According to HSE06+D3(BJ), PtS4Zr in Cm (remark: doubtful) has a computed Eg (direct) of 0.624 eV.

At the PBEsol level, S6SeZn7 in R3m shows a CBM effective mass of 0.16 m0.

At the rVV10 level, AlHgIrTi in F-43m (remark: without LO-TO splitting) shows a maximum zone-center phonon frequency (no LO-TO splitting) of 228 cm^-1.

At the PBEsol level, Ag2CoCu2 in P3m1 (at 16 GPa) shows a volume per atom of 13 A^3/atom.

At the PBEsol level, CdSe2Zn in P-4m2 shows a lattice thermal conductivity at 300 K, averaged over x, y and z of 7.181 W/m·K, a basal-plane (⊥ c) lattice thermal conductivity at T = 300 K of 7.278 W/m·K, a phonon thermal conductivity along the c-axis at 300 K of 6.985 W/m·K and an average lattice thermal conductivity of the isotopically pure crystal at 300 K of 7.352 W/m·K.

At the MACE-MPA-0+D3(BJ) (machine-learned potential) level, Br2Cl4CsLiSn in C2 shows a GH of 3.82 GPa, a Hill-averaged Young's modulus of 10.29 GPa, a highest phonon frequency at q = 0 for the cell used in the calculation of 306.1 cm^-1, a CsLiSnCl6–CsLiSnBr6 mixing energy (P312 endmembers as reference) of 0.104 meV per atom, a Poisson's ratio νH in the Hill approximation of 0.346 and a speed of sound (longitudinal, polycrystalline) of 2.282 km/s.

According to HSE06, weberite-type La3O7Ta (-1% uniaxial deformation along [100]) has a computed band gap of 5.0 eV. As measured, unstrained La3O7Ta (orthorhombic weberite, Cmcm) has a band gap of 4.6 eV.

At the r2SCAN-L level, GeKP in P3m1 shows a volume per atom of 25 A^3/atom.

According to Tersoff (force field), 2H-CSi in P63mc (+1.2% uniaxial deformation along [1-100]) has a total energy per atom referenced to zero strain of 2.086 meV per atom and a uniaxial stress (tension positive) of 5.380 GPa.

At the PET-OMat-S (machine-learned potential) level, MgCd3Te4 in Amm2 shows a lattice thermal conductivity at 300 K, averaged over x, y and z of 4.505 W/m·K and an average lattice thermal conductivity of the isotopically pure crystal at 300 K of 4.573 W/m·K.

At the PET-OMAD-S (machine-learned potential) level, AgAlMg2Se4 in I-42m shows a minimum optical phonon frequency ω_min at the Γ point (imaginary modes negative) of 45.42 cm^-1.

At the LDA level, Nb2MoCo in P4/mmm (+3.6% uniaxial strain along [001], other dimensions held) shows a computed band gap of 0.0 eV.